Computed values

[LAK on r2SCAN geometries] low-density a-InGaZnO4 (ρ = 4.75 g/cm³), Zn atom (neighbours O at 1.85, 1.96 and 2.03 Å; H at 1.71 Å; nearest metal Zn at 2.50 Å; 1.71 Å from the defect) at an O vacancy holding two H (charge 0; as two H on metals; the missing O was bonded to 1 In and 3 Zn; nearest metals Zn at 1.9 Å, In at 2.0 Å, Zn at 2.1 Å, Zn at 2.9 Å and Zn at 3.1 Å) (remark: such values missed their lab check; a learned potential made the glass): ⁶⁷Zn NMR quadrupolar coupling parameter C_Q = -25.0 MHz, EFG tensor asymmetry = 0.13